DFT results

Within ωB97M-V/C-PCM//B3LYP-D4, Si–Si bond rupture in aqueous medium with F⁻ as the etching species (silicon represented by the cluster SiF3–SiH2OH) (3 further explicit waters, etchant at 1 mol/L, associative path) (remark: this method missed its lab check) is found to have a Gibbs energy barrier at 25 °C (largest rise from the reactants or any minimum reached first) of 77.3 kJ/mol and a log10 of the Eyring rate per bond in s⁻¹ (25 °C, 1 mol/L of etchant) of -0.8.